Relaxed structures from a DFT study of the etch step (*O)2Si(OH)2 + H2O(g) + H2O(g) → (*O)Si(OH)3 + *OH + H2O(g) (H2O breaking the Si-O back bond, with a second H2O as the proton's relay; once the site has reacted with 1 H2O) on amorphous SiO2 with 1.4 free OH per nm²

They can include metastable forms, forms that only their symmetry keeps from distorting, and reference structures, such as a clean host or a free molecule. Many lattices were held, and may come from another functional. Learned potentials proposed many of the starting structures, and made any amorphous part.

A slab (14 H, 61 O and 29 Si atoms), relaxed in r2SCAN+rVV10 with the first 34 atoms held:
104
Lattice="12.0481 0 0 -0.1842 12.0409 0 0 0 25" pbc="T T F"
H 6.495 8.504 6
H 1.397 2.37 6.221
H 5.891 4.253 6.189
H 11.44 11.547 6.235
O 0.269 11.591 6.618
O 0.771 2.226 6.933
O 8.161 3.645 7.092
H 10.633 4.226 7.212
Si 6.606 3.958 7.436
Si 6.571 8.685 7.449
Si 0.771 0.764 7.654
O 7.192 10.182 7.744
H 2.94 4.14 7.884
Si 9.444 3.98 8.027
O 5.941 2.668 8.148
O 7.549 7.546 8.092
O 5.076 8.57 8.086
O 2.237 0.405 8.21
O 6.488 5.182 8.481
O 9.145 0.083 8.704
O 11.695 0.874 8.784
O 9.067 5.368 8.81
O 3.884 10.753 8.875
O 9.703 2.679 8.951
Si 7.654 6.183 8.968
Si 7.948 10.878 9.001
Si 3.326 0.06 9.347
Si 10.2 1.178 9.301
Si 4.285 9.267 9.312
O 8.806 9.659 9.647
O 2.968 8.441 9.835
O 6.863 11.426 10.101
O 5.329 9.28 10.562
O 2.308 11.819 10.685
Si 2.958 4.264 9.357
O 2.977 5.865 9.479
O 4.479 1.146 9.645
Si 5.349 2.504 9.656
O 4.341 3.71 10.001
O 1.739 3.588 10.22
O 7.352 6.452 10.529
Si 2.865 7.017 10.575
O 6.542 2.556 10.764
O 10.329 1.048 10.887
Si 9.218 9.516 11.223
O 1.435 6.803 11.314
O 4.174 7.013 11.552
O 10.668 10.094 11.608
O 9.045 3.16 11.7
O 9.065 7.996 11.72
Si 7.074 11.518 11.686
Si 1.315 3.269 11.772
O 11.749 3.084 11.863
Si 5.03 8.362 11.903
Si 10.377 2.238 11.997
Si 7.593 2.497 11.994
Si 7.747 7.08 11.96
O 8.124 10.367 12.048
Si 2.051 0.258 12.183
O 7.952 0.882 12.183
O 2.067 1.9 12.26
O 6.467 7.939 12.509
O 0.348 11.849 12.532
O 5.758 11.475 12.612
O 1.717 4.585 12.682
Si 1.225 6.147 12.787
O 4.091 9.206 12.898
O 8.12 5.973 13.048
Si 11.365 10.674 12.966
O 2.872 11.588 13.261
O 10.229 1.466 13.388
O 7.03 2.983 13.416
O 11.771 6.172 13.409
O 0.233 9.45 13.525
O 1.995 7.246 13.732
Si 3.563 10.29 13.97
O 10.185 11.17 14.02
Si 9.216 0.357 14.119
Si 6.058 11.654 14.24
Si 1.245 8.544 14.42
O 7.675 11.336 14.369
O 9.329 4.279 14.573
Si 8.638 5.745 14.565
O 6.002 1.087 14.821
Si 7.136 2.27 14.909
O 9.792 6.872 14.945
O 2.451 9.525 14.904
O 4.882 10.7 14.86
Si 11.384 6.55 14.959
O 8.572 1.494 15.136
H 9.888 4.03 15.317
H 8.423 9.891 15.342
O 0.227 7.824 15.486
O 7.437 5.797 15.628
H 5.545 8.392 15.745
H 9.116 8.553 15.695
H 6.879 6.618 15.829
O 11.668 5.271 15.925
H 6.936 4.215 16.023
O 8.52 9.231 16.047
O 6.761 3.252 16.098
O 6.205 7.946 16.284
H 7.007 8.532 16.267
H 0.198 5.397 16.681

A slab (14 H, 61 O and 29 Si atoms), relaxed in r2SCAN+rVV10 with the first 34 atoms held:
104
Lattice="12.0481 0 0 -0.1842 12.0409 0 0 0 25" pbc="T T F"
H 6.495 8.504 6
H 1.397 2.37 6.221
H 5.891 4.253 6.189
H 11.44 11.547 6.235
O 0.269 11.591 6.618
O 0.771 2.226 6.933
O 8.161 3.645 7.092
H 10.633 4.226 7.212
Si 6.606 3.958 7.436
Si 6.571 8.685 7.449
Si 0.771 0.764 7.654
O 7.192 10.182 7.744
H 2.94 4.14 7.884
Si 9.444 3.98 8.027
O 5.941 2.668 8.148
O 7.549 7.546 8.092
O 5.076 8.57 8.086
O 2.237 0.405 8.21
O 6.488 5.182 8.481
O 9.145 0.083 8.704
O 11.695 0.874 8.784
O 9.067 5.368 8.81
O 3.884 10.753 8.875
O 9.703 2.679 8.951
Si 7.654 6.183 8.968
Si 7.948 10.878 9.001
Si 3.326 0.06 9.347
Si 10.2 1.178 9.301
Si 4.285 9.267 9.312
O 8.806 9.659 9.647
O 2.968 8.441 9.835
O 6.863 11.426 10.101
O 5.329 9.28 10.562
O 2.308 11.819 10.685
Si 2.93 4.263 9.359
O 2.942 5.864 9.491
O 4.483 1.15 9.653
Si 5.342 2.521 9.66
O 4.316 3.714 9.995
O 1.715 3.573 10.223
O 7.35 6.458 10.526
Si 2.859 7.021 10.587
O 6.523 2.642 10.782
O 10.338 1.038 10.883
Si 9.232 9.531 11.226
O 1.447 6.81 11.36
O 4.18 7.016 11.549
O 10.683 10.093 11.639
O 9.066 3.161 11.707
O 9.066 8.009 11.716
Si 7.081 11.535 11.68
Si 1.323 3.253 11.786
O 11.759 3.045 11.923
Si 7.747 7.097 11.948
Si 5.034 8.365 11.902
Si 10.374 2.208 12.009
Si 7.598 2.519 11.99
O 8.153 10.403 12.048
O 7.91 0.915 12.116
Si 2.071 0.251 12.193
O 2.092 1.89 12.266
O 6.475 7.956 12.502
O 5.781 11.467 12.631
O 0.372 11.838 12.56
O 1.756 4.567 12.681
Si 1.275 6.13 12.832
O 4.109 9.21 12.907
O 8.104 5.983 13.038
Si 11.409 10.643 12.995
O 2.905 11.589 13.267
O 10.189 1.393 13.375
O 7.106 2.978 13.457
O 11.846 6.119 13.498
O 0.301 9.419 13.505
O 2.058 7.231 13.765
Si 3.591 10.292 13.982
O 10.266 11.124 14.105
Si 9.279 0.28 14.206
Si 6.101 11.657 14.246
Si 1.295 8.528 14.44
O 7.713 11.312 14.379
Si 8.703 5.783 14.523
O 9.332 4.291 14.564
O 6.079 1.089 14.849
Si 7.242 2.249 14.935
O 9.82 6.923 14.897
O 2.488 9.531 14.925
O 4.92 10.706 14.873
Si 11.404 6.564 15.019
H 10.121 4.163 15.11
O 8.65 1.436 15.223
H 7.598 9.066 15.348
O 0.268 7.837 15.504
O 7.514 5.887 15.64
H 6.095 8.959 15.618
H 7.147 6.8 15.742
O 6.935 8.511 15.782
H 6.928 4.212 15.978
O 11.604 5.3 16.009
O 6.923 3.251 16.14
H 10.973 5.204 16.759
H 8.72 5.387 17.31
H 9.148 3.97 17.648
O 9.467 4.881 17.666

A slab (14 H, 61 O and 29 Si atoms), relaxed in r2SCAN+rVV10 with the first 34 atoms held:
104
Lattice="12.0481 0 0 -0.1842 12.0409 0 0 0 25" pbc="T T F"
H 6.495 8.504 6
H 1.397 2.37 6.221
H 5.891 4.253 6.189
H 11.44 11.547 6.235
O 0.269 11.591 6.618
O 0.771 2.226 6.933
O 8.161 3.645 7.092
H 10.633 4.226 7.212
Si 6.606 3.958 7.436
Si 6.571 8.685 7.449
Si 0.771 0.764 7.654
O 7.192 10.182 7.744
H 2.94 4.14 7.884
Si 9.444 3.98 8.027
O 5.941 2.668 8.148
O 7.549 7.546 8.092
O 5.076 8.57 8.086
O 2.237 0.405 8.21
O 6.488 5.182 8.481
O 9.145 0.083 8.704
O 11.695 0.874 8.784
O 9.067 5.368 8.81
O 3.884 10.753 8.875
O 9.703 2.679 8.951
Si 7.654 6.183 8.968
Si 7.948 10.878 9.001
Si 3.326 0.06 9.347
Si 10.2 1.178 9.301
Si 4.285 9.267 9.312
O 8.806 9.659 9.647
O 2.968 8.441 9.835
O 6.863 11.426 10.101
O 5.329 9.28 10.562
O 2.308 11.819 10.685
Si 2.999 4.272 9.356
O 3.042 5.871 9.464
O 4.477 1.14 9.636
Si 5.356 2.482 9.647
O 4.377 3.703 10.014
O 1.775 3.608 10.213
O 7.349 6.441 10.529
Si 2.869 7.013 10.565
O 6.579 2.431 10.725
O 10.317 1.069 10.894
Si 9.2 9.497 11.223
O 1.421 6.773 11.256
O 4.159 7.017 11.565
O 10.645 10.104 11.563
O 9.028 3.174 11.68
O 9.056 7.98 11.725
Si 7.06 11.492 11.692
O 11.755 3.136 11.797
Si 1.329 3.301 11.759
Si 5.022 8.362 11.91
Si 10.397 2.289 11.976
Si 7.595 2.491 11.97
Si 7.739 7.056 11.97
O 8.084 10.327 12.057
Si 2.026 0.275 12.17
O 2.054 1.918 12.248
O 8.013 0.85 12.279
O 6.458 7.919 12.508
O 0.306 11.893 12.481
O 5.727 11.519 12.581
O 1.717 4.61 12.676
Si 1.198 6.172 12.754
O 4.082 9.23 12.882
Si 11.303 10.736 12.919
O 8.128 5.933 13.039
O 6.922 3.029 13.322
O 2.829 11.595 13.252
O 10.23 1.605 13.408
O 11.75 6.182 13.374
O 0.148 9.534 13.548
O 1.94 7.326 13.651
O 10.057 11.277 13.861
Si 9.089 0.47 13.955
Si 3.515 10.29 13.96
Si 5.978 11.675 14.224
Si 1.173 8.586 14.392
O 7.592 11.412 14.396
O 9.524 4.315 14.629
Si 8.671 5.694 14.554
O 5.844 1.121 14.749
H 9.223 3.397 14.719
Si 6.931 2.321 14.824
O 4.824 10.722 14.848
O 9.794 6.829 14.942
O 2.392 9.548 14.883
O 8.431 1.652 14.969
Si 11.397 6.524 14.957
H 8.361 9.956 15.321
O 0.186 7.841 15.448
H 9.247 8.69 15.486
O 7.429 5.752 15.572
H 11.303 4.532 15.838
H 6.815 4.279 15.929
O 6.561 3.325 15.986
O 11.832 5.331 15.95
O 8.687 9.312 15.97
H 7.344 6.469 16.297
H 7.71 8.339 16.894
O 7.27 7.565 17.336
H 6.381 7.843 17.572

A slab (12 H, 60 O and 29 Si atoms), relaxed in r2SCAN+rVV10 with the first 34 atoms held:
101
Lattice="12.0481 0 0 -0.1842 12.0409 0 0 0 25" pbc="T T F"
H 6.495 8.504 6
H 1.397 2.37 6.221
H 5.891 4.253 6.189
H 11.44 11.547 6.235
O 0.269 11.591 6.618
O 0.771 2.226 6.933
O 8.161 3.645 7.092
H 10.633 4.226 7.212
Si 6.606 3.958 7.436
Si 6.571 8.685 7.449
Si 0.771 0.764 7.654
O 7.192 10.182 7.744
H 2.94 4.14 7.884
Si 9.444 3.98 8.027
O 5.941 2.668 8.148
O 7.549 7.546 8.092
O 5.076 8.57 8.086
O 2.237 0.405 8.21
O 6.488 5.182 8.481
O 9.145 0.083 8.704
O 11.695 0.874 8.784
O 9.067 5.368 8.81
O 3.884 10.753 8.875
O 9.703 2.679 8.951
Si 7.654 6.183 8.968
Si 7.948 10.878 9.001
Si 3.326 0.06 9.347
Si 10.2 1.178 9.301
Si 4.285 9.267 9.312
O 8.806 9.659 9.647
O 2.968 8.441 9.835
O 6.863 11.426 10.101
O 5.329 9.28 10.562
O 2.308 11.819 10.685
Si 2.936 4.276 9.362
O 2.953 5.874 9.502
O 4.485 1.151 9.654
Si 5.342 2.522 9.661
O 4.32 3.717 9.995
O 1.722 3.599 10.236
O 7.306 6.487 10.494
Si 2.845 7.029 10.6
O 6.524 2.654 10.79
O 10.335 1.046 10.882
Si 9.21 9.515 11.237
O 1.416 6.816 11.345
O 4.156 7.035 11.574
O 9.077 3.202 11.724
O 9.043 7.983 11.714
O 10.655 10.076 11.676
Si 7.081 11.542 11.683
Si 1.311 3.28 11.793
O 11.745 3.072 11.896
Si 7.72 7.073 11.928
Si 5.033 8.372 11.918
Si 10.383 2.215 11.999
Si 7.608 2.514 11.987
O 7.949 0.922 12.071
O 8.115 10.375 12.055
Si 2.06 0.259 12.19
O 2.065 1.904 12.264
O 6.465 7.91 12.527
O 0.358 11.836 12.542
O 5.793 11.541 12.649
O 1.678 4.601 12.705
H 8.677 5.179 12.672
Si 1.211 6.175 12.834
O 8.023 5.842 12.937
O 4.147 9.254 12.917
Si 11.405 10.645 13.014
O 2.893 11.606 13.263
O 10.195 1.425 13.374
O 7.191 2.992 13.469
O 11.767 6.234 13.488
O 0.296 9.435 13.547
O 2.045 7.257 13.736
Si 3.612 10.33 13.995
O 10.274 11.157 14.127
Si 9.301 0.321 14.232
Si 6.105 11.71 14.274
O 7.729 11.367 14.38
Si 1.325 8.55 14.461
H 7.639 5.862 14.616
O 6.112 1.145 14.894
O 9.859 7.409 14.913
O 2.514 9.554 14.927
O 4.905 10.798 14.885
Si 7.276 2.293 14.971
Si 11.32 6.722 15
O 8.69 1.485 15.243
H 8.042 9.417 15.226
O 7.688 6.011 15.583
O 0.35 7.841 15.552
O 7.752 8.715 15.823
O 11.315 5.402 15.932
Si 8.579 7.33 15.934
O 6.977 3.355 16.114
H 7.24 4.292 16.05
H 10.922 5.488 16.808
O 9.102 7.056 17.456
H 9.141 7.809 18.05

A slab (12 H, 60 O and 29 Si atoms), relaxed in r2SCAN+rVV10 with the first 34 atoms held:
101
Lattice="12.0481 0 0 -0.1842 12.0409 0 0 0 25" pbc="T T F"
H 6.495 8.504 6
H 1.397 2.37 6.221
H 5.891 4.253 6.189
H 11.44 11.547 6.235
O 0.269 11.591 6.618
O 0.771 2.226 6.933
O 8.161 3.645 7.092
H 10.633 4.226 7.212
Si 6.606 3.958 7.436
Si 6.571 8.685 7.449
Si 0.771 0.764 7.654
O 7.192 10.182 7.744
H 2.94 4.14 7.884
Si 9.444 3.98 8.027
O 5.941 2.668 8.148
O 7.549 7.546 8.092
O 5.076 8.57 8.086
O 2.237 0.405 8.21
O 6.488 5.182 8.481
O 9.145 0.083 8.704
O 11.695 0.874 8.784
O 9.067 5.368 8.81
O 3.884 10.753 8.875
O 9.703 2.679 8.951
Si 7.654 6.183 8.968
Si 7.948 10.878 9.001
Si 3.326 0.06 9.347
Si 10.2 1.178 9.301
Si 4.285 9.267 9.312
O 8.806 9.659 9.647
O 2.968 8.441 9.835
O 6.863 11.426 10.101
O 5.329 9.28 10.562
O 2.308 11.819 10.685
Si 2.924 4.273 9.361
O 2.935 5.871 9.504
O 4.485 1.153 9.656
Si 5.338 2.528 9.661
O 4.31 3.719 9.992
O 1.711 3.586 10.228
O 7.32 6.482 10.501
Si 2.836 7.029 10.599
O 6.513 2.685 10.797
O 10.337 1.049 10.883
Si 9.215 9.525 11.238
O 1.408 6.821 11.348
O 4.152 7.032 11.569
O 9.077 3.212 11.726
O 9.046 7.994 11.721
O 10.661 10.082 11.681
Si 7.082 11.55 11.679
Si 1.312 3.275 11.791
O 11.746 3.065 11.911
Si 7.724 7.085 11.932
Si 5.028 8.369 11.914
O 7.937 0.937 12.043
Si 10.378 2.216 12.002
Si 7.606 2.525 11.984
O 8.122 10.389 12.049
Si 2.066 0.257 12.192
O 2.07 1.902 12.263
O 6.46 7.911 12.525
O 0.366 11.832 12.549
O 5.788 11.545 12.639
O 1.696 4.599 12.688
H 8.697 5.212 12.712
Si 1.219 6.169 12.836
O 4.143 9.252 12.913
O 8.035 5.872 12.964
Si 11.413 10.641 13.023
O 2.901 11.608 13.265
O 10.166 1.427 13.375
O 7.207 2.983 13.484
O 11.794 6.213 13.533
O 0.292 9.427 13.561
O 2.057 7.256 13.733
Si 3.612 10.325 13.994
O 10.293 11.162 14.137
Si 9.309 0.304 14.246
O 7.73 11.389 14.35
Si 6.11 11.704 14.26
Si 1.323 8.538 14.467
H 7.578 5.923 14.588
O 6.115 1.136 14.896
O 2.514 9.551 14.925
O 4.917 10.784 14.879
Si 7.299 2.26 14.971
Si 11.529 6.506 15.148
O 8.709 1.463 15.281
O 9.958 6.815 15.369
O 7.452 5.948 15.562
O 0.376 7.82 15.572
H 6.969 4.291 15.885
O -0.048 5.214 15.989
O 7.079 3.344 16.128
Si 8.815 6.275 16.403
H 11.318 4.816 16.552
H 8.808 4.155 17.112
O 9.401 4.919 17.099
H 8.077 8.16 17.353
O 8.517 7.339 17.581

A slab (12 H, 60 O and 29 Si atoms), relaxed in r2SCAN+rVV10 with the first 34 atoms held:
101
Lattice="12.0481 0 0 -0.1842 12.0409 0 0 0 25" pbc="T T F"
H 6.495 8.504 6
H 1.397 2.37 6.221
H 5.891 4.253 6.189
H 11.44 11.547 6.235
O 0.269 11.591 6.618
O 0.771 2.226 6.933
O 8.161 3.645 7.092
H 10.633 4.226 7.212
Si 6.606 3.958 7.436
Si 6.571 8.685 7.449
Si 0.771 0.764 7.654
O 7.192 10.182 7.744
H 2.94 4.14 7.884
Si 9.444 3.98 8.027
O 5.941 2.668 8.148
O 7.549 7.546 8.092
O 5.076 8.57 8.086
O 2.237 0.405 8.21
O 6.488 5.182 8.481
O 9.145 0.083 8.704
O 11.695 0.874 8.784
O 9.067 5.368 8.81
O 3.884 10.753 8.875
O 9.703 2.679 8.951
Si 7.654 6.183 8.968
Si 7.948 10.878 9.001
Si 3.326 0.06 9.347
Si 10.2 1.178 9.301
Si 4.285 9.267 9.312
O 8.806 9.659 9.647
O 2.968 8.441 9.835
O 6.863 11.426 10.101
O 5.329 9.28 10.562
O 2.308 11.819 10.685
Si 2.922 4.272 9.359
O 2.927 5.871 9.496
O 4.482 1.153 9.653
Si 5.334 2.527 9.657
O 4.309 3.72 9.992
O 1.709 3.584 10.226
O 7.331 6.474 10.507
Si 2.836 7.027 10.595
O 6.514 2.665 10.786
O 10.325 1.059 10.888
Si 9.23 9.522 11.233
O 1.41 6.817 11.348
O 4.159 7.019 11.555
O 9.055 3.206 11.741
O 9.049 7.995 11.719
O 10.681 10.069 11.671
Si 7.088 11.538 11.677
Si 1.308 3.276 11.789
O 11.739 3.074 11.912
Si 7.727 7.086 11.94
Si 5.024 8.363 11.907
Si 10.368 2.228 12.01
Si 7.584 2.523 11.992
O 8.155 10.404 12.047
O 7.918 0.93 12.084
Si 2.069 0.256 12.194
O 2.061 1.901 12.265
O 6.458 7.919 12.519
O 5.791 11.478 12.626
O 0.375 11.82 12.559
O 1.702 4.597 12.688
H 8.72 5.252 12.819
Si 1.234 6.172 12.841
O 4.11 9.236 12.889
O 8.033 5.906 13.006
Si 11.411 10.635 13.024
O 2.917 11.614 13.26
O 10.175 1.438 13.389
O 7.124 2.985 13.471
O 11.825 6.213 13.575
O 0.273 9.421 13.591
O 2.072 7.275 13.722
Si 3.611 10.314 13.979
O 10.272 11.167 14.114
Si 9.28 0.304 14.215
Si 6.104 11.642 14.245
O 7.725 11.371 14.361
Si 1.337 8.549 14.473
H 7.584 5.877 14.708
O 6.048 1.076 14.844
Si 7.177 2.235 14.943
O 2.515 9.57 14.924
O 4.925 10.719 14.869
O 9.817 4.077 15.107
O 8.642 1.492 15.228
Si 11.751 6.429 15.229
H 9.599 3.149 15.294
O 0.447 7.831 15.621
O 7.681 5.681 15.661
O 10.21 6.518 15.688
H 0.152 4.356 15.867
H 6.909 4.21 15.953
O 0.527 5.238 15.956
Si 9.221 5.284 16.047
O 6.851 3.242 16.135
O 9.28 4.954 17.626
H 8.562 4.444 18.01

A slab (12 H, 60 O and 29 Si atoms), relaxed in r2SCAN+rVV10 with the first 34 atoms held:
101
Lattice="12.0481 0 0 -0.1842 12.0409 0 0 0 25" pbc="T T F"
H 6.495 8.504 6
H 1.397 2.37 6.221
H 5.891 4.253 6.189
H 11.44 11.547 6.235
O 0.269 11.591 6.618
O 0.771 2.226 6.933
O 8.161 3.645 7.092
H 10.633 4.226 7.212
Si 6.606 3.958 7.436
Si 6.571 8.685 7.449
Si 0.771 0.764 7.654
O 7.192 10.182 7.744
H 2.94 4.14 7.884
Si 9.444 3.98 8.027
O 5.941 2.668 8.148
O 7.549 7.546 8.092
O 5.076 8.57 8.086
O 2.237 0.405 8.21
O 6.488 5.182 8.481
O 9.145 0.083 8.704
O 11.695 0.874 8.784
O 9.067 5.368 8.81
O 3.884 10.753 8.875
O 9.703 2.679 8.951
Si 7.654 6.183 8.968
Si 7.948 10.878 9.001
Si 3.326 0.06 9.347
Si 10.2 1.178 9.301
Si 4.285 9.267 9.312
O 8.806 9.659 9.647
O 2.968 8.441 9.835
O 6.863 11.426 10.101
O 5.329 9.28 10.562
O 2.308 11.819 10.685
Si 2.936 4.276 9.362
O 2.954 5.874 9.502
O 4.485 1.151 9.654
Si 5.342 2.522 9.661
O 4.32 3.717 9.995
O 1.722 3.6 10.236
O 7.306 6.487 10.494
Si 2.845 7.029 10.6
O 6.524 2.654 10.79
O 10.335 1.046 10.882
Si 9.209 9.515 11.238
O 1.416 6.816 11.344
O 4.155 7.035 11.575
O 9.077 3.202 11.722
O 9.043 7.983 11.714
O 10.654 10.077 11.676
Si 7.081 11.543 11.683
Si 1.311 3.28 11.794
O 11.745 3.072 11.895
Si 7.72 7.073 11.928
Si 5.033 8.372 11.918
Si 10.384 2.216 11.999
Si 7.608 2.514 11.986
O 7.949 0.922 12.071
O 8.114 10.374 12.055
Si 2.06 0.26 12.19
O 2.065 1.905 12.264
O 6.465 7.909 12.527
O 0.358 11.837 12.541
O 5.792 11.543 12.649
O 1.677 4.602 12.705
H 8.678 5.179 12.669
Si 1.21 6.176 12.834
O 8.024 5.842 12.936
O 4.147 9.255 12.917
Si 11.405 10.646 13.014
O 2.892 11.607 13.264
O 10.195 1.427 13.374
O 7.193 2.992 13.469
O 11.766 6.235 13.489
O 0.296 9.437 13.547
O 2.045 7.258 13.736
Si 3.613 10.33 13.995
O 10.273 11.158 14.127
Si 9.301 0.322 14.232
Si 6.105 11.712 14.273
O 7.729 11.369 14.378
Si 1.325 8.551 14.461
H 7.642 5.856 14.62
O 6.112 1.146 14.894
O 9.859 7.417 14.909
O 2.515 9.555 14.927
O 4.905 10.799 14.885
Si 7.276 2.294 14.971
Si 11.318 6.726 14.999
O 8.69 1.485 15.244
H 8.031 9.424 15.196
O 7.695 6.01 15.585
O 0.35 7.843 15.552
O 7.73 8.714 15.777
O 11.309 5.406 15.932
Si 8.573 7.342 15.922
O 6.977 3.356 16.114
H 7.244 4.292 16.052
H 10.924 5.494 16.811
O 9.088 7.097 17.45
H 9.115 7.858 18.034

A slab (12 H, 60 O and 29 Si atoms), relaxed in r2SCAN+rVV10 with the first 34 atoms held:
101
Lattice="12.0481 0 0 -0.1842 12.0409 0 0 0 25" pbc="T T F"
H 6.495 8.504 6
H 1.397 2.37 6.221
H 5.891 4.253 6.189
H 11.44 11.547 6.235
O 0.269 11.591 6.618
O 0.771 2.226 6.933
O 8.161 3.645 7.092
H 10.633 4.226 7.212
Si 6.606 3.958 7.436
Si 6.571 8.685 7.449
Si 0.771 0.764 7.654
O 7.192 10.182 7.744
H 2.94 4.14 7.884
Si 9.444 3.98 8.027
O 5.941 2.668 8.148
O 7.549 7.546 8.092
O 5.076 8.57 8.086
O 2.237 0.405 8.21
O 6.488 5.182 8.481
O 9.145 0.083 8.704
O 11.695 0.874 8.784
O 9.067 5.368 8.81
O 3.884 10.753 8.875
O 9.703 2.679 8.951
Si 7.654 6.183 8.968
Si 7.948 10.878 9.001
Si 3.326 0.06 9.347
Si 10.2 1.178 9.301
Si 4.285 9.267 9.312
O 8.806 9.659 9.647
O 2.968 8.441 9.835
O 6.863 11.426 10.101
O 5.329 9.28 10.562
O 2.308 11.819 10.685
Si 2.922 4.273 9.359
O 2.928 5.871 9.496
O 4.482 1.153 9.653
Si 5.334 2.527 9.658
O 4.309 3.72 9.992
O 1.709 3.584 10.226
O 7.331 6.474 10.508
Si 2.836 7.027 10.595
O 6.514 2.665 10.786
O 10.325 1.059 10.888
Si 9.23 9.522 11.233
O 1.41 6.816 11.348
O 4.159 7.019 11.555
O 9.055 3.206 11.741
O 9.049 7.996 11.719
O 10.682 10.069 11.67
Si 7.088 11.539 11.677
Si 1.308 3.277 11.789
O 11.739 3.075 11.911
Si 7.727 7.086 11.94
Si 5.024 8.363 11.907
Si 10.368 2.229 12.01
Si 7.585 2.523 11.992
O 8.155 10.405 12.047
O 7.918 0.93 12.085
Si 2.069 0.256 12.193
O 2.06 1.901 12.264
O 6.458 7.919 12.519
O 5.791 11.477 12.625
O 0.376 11.82 12.559
O 1.702 4.597 12.688
H 8.722 5.253 12.818
Si 1.235 6.172 12.841
O 4.11 9.236 12.889
O 8.034 5.907 13.006
Si 11.411 10.635 13.024
O 2.918 11.614 13.26
O 10.175 1.438 13.389
O 7.124 2.985 13.472
O 11.826 6.213 13.577
O 0.273 9.421 13.591
O 2.072 7.276 13.722
Si 3.611 10.315 13.979
O 10.272 11.167 14.113
Si 9.28 0.304 14.214
Si 6.104 11.642 14.244
O 7.725 11.37 14.361
Si 1.337 8.549 14.473
H 7.591 5.876 14.709
O 6.048 1.076 14.843
Si 7.178 2.235 14.943
O 2.514 9.571 14.924
O 4.925 10.719 14.869
O 9.823 4.073 15.115
O 8.641 1.492 15.228
Si 11.754 6.428 15.231
H 9.601 3.146 15.299
O 0.449 7.831 15.622
O 7.686 5.679 15.663
O 10.214 6.515 15.693
H 0.159 4.356 15.868
H 6.91 4.208 15.955
O 0.534 5.237 15.955
O 6.85 3.241 16.136
Si 9.225 5.282 16.052
O 9.279 4.953 17.632
H 8.56 4.443 18.015

A slab (12 H, 60 O and 29 Si atoms), relaxed in r2SCAN+rVV10 with the first 34 atoms held:
101
Lattice="12.0481 0 0 -0.1842 12.0409 0 0 0 25" pbc="T T F"
H 6.495 8.504 6
H 1.397 2.37 6.221
H 5.891 4.253 6.189
H 11.44 11.547 6.235
O 0.269 11.591 6.618
O 0.771 2.226 6.933
O 8.161 3.645 7.092
H 10.633 4.226 7.212
Si 6.606 3.958 7.436
Si 6.571 8.685 7.449
Si 0.771 0.764 7.654
O 7.192 10.182 7.744
H 2.94 4.14 7.884
Si 9.444 3.98 8.027
O 5.941 2.668 8.148
O 7.549 7.546 8.092
O 5.076 8.57 8.086
O 2.237 0.405 8.21
O 6.488 5.182 8.481
O 9.145 0.083 8.704
O 11.695 0.874 8.784
O 9.067 5.368 8.81
O 3.884 10.753 8.875
O 9.703 2.679 8.951
Si 7.654 6.183 8.968
Si 7.948 10.878 9.001
Si 3.326 0.06 9.347
Si 10.2 1.178 9.301
Si 4.285 9.267 9.312
O 8.806 9.659 9.647
O 2.968 8.441 9.835
O 6.863 11.426 10.101
O 5.329 9.28 10.562
O 2.308 11.819 10.685
Si 2.936 4.275 9.361
O 2.95 5.873 9.501
O 4.485 1.151 9.655
Si 5.342 2.523 9.661
O 4.32 3.718 9.995
O 1.722 3.595 10.232
O 7.312 6.484 10.495
Si 2.84 7.029 10.598
O 6.523 2.655 10.793
O 10.336 1.046 10.883
Si 9.21 9.513 11.238
O 1.41 6.813 11.342
O 4.149 7.035 11.575
O 9.078 3.202 11.725
O 9.04 7.983 11.718
O 10.656 10.072 11.678
Si 7.082 11.543 11.682
Si 1.314 3.279 11.79
O 11.747 3.074 11.896
Si 7.715 7.075 11.932
Si 5.027 8.371 11.916
Si 10.386 2.216 11.999
Si 7.609 2.515 11.988
O 7.948 0.923 12.074
O 8.118 10.378 12.055
Si 2.061 0.258 12.191
O 2.063 1.902 12.263
O 6.456 7.909 12.518
O 0.361 11.829 12.544
O 5.794 11.54 12.649
O 1.689 4.599 12.699
H 8.676 5.194 12.699
Si 1.218 6.171 12.833
O 8.011 5.85 12.95
O 4.142 9.259 12.912
Si 11.407 10.64 13.016
O 2.895 11.611 13.265
O 10.198 1.427 13.374
O 7.196 2.991 13.474
O 11.783 6.217 13.506
O 0.291 9.429 13.559
O 2.053 7.261 13.729
Si 3.614 10.332 13.994
O 10.274 11.156 14.126
Si 9.305 0.32 14.23
Si 6.107 11.707 14.272
O 7.732 11.37 14.38
Si 1.332 8.548 14.463
H 7.538 5.821 14.651
O 6.115 1.142 14.895
O 2.517 9.558 14.927
O 4.906 10.8 14.886
Si 7.281 2.287 14.973
Si 11.364 6.69 15.031
O 9.895 7.344 14.965
H 8.005 9.41 15.079
O 8.696 1.482 15.245
O 7.61 8.59 15.404
O 7.668 5.969 15.609
O 0.378 7.831 15.566
O 11.417 5.36 15.949
Si 8.531 7.337 15.851
O 6.981 3.342 16.122
H 7.258 4.277 16.06
H 11.179 5.443 16.876
O 9.021 7.351 17.403
H 8.362 7.472 18.091
